Simulation summary

VPt$_2$S$_6$ (P$\bar{3}$m1) / M06-SX / largest spin moment on one atom 1.341 μB
Mg12PSe11 (R3m) / LDA / largest spin moment on one atom 0.215 μB
WMo$_2$VTe$_8$ (P3m1) / LDA (remark: doubtful: the moment doesn't fit the electron count, so bands are partly filled on this k-mesh) / largest spin moment on one atom 0.828 μB
Ta$_2$MnSe$_4$ (P$\bar{1}$) / HSE06 / largest spin moment on one atom 4.369 μB
Y$_2$CuS$_2$Te$_2$O$_{14}$ (P$\bar{1}$) / optPBE-vdW / largest spin moment on one atom 0.612 μB
lacunar spinel V$_4$GaSe$_8$ (F$\bar{4}$3m), (001) slab, 10.0 Å thick / HSE06 (remark: doubtful: the cells may differ in a second way, such as a distortion that only some of them made, so their differences needn't come from the stated change) / largest spin moment on one atom 1.975 μB
CsCaMnCl$_6$ (C2), (100) slab, 6.9 Å thick / r2SCAN / largest spin moment on one atom 3.669 μB
KNaGdTaO5 (P4/nmm), (100) surface, 5.6 Å film / HSE06 / largest spin moment on one atom 6.905 μB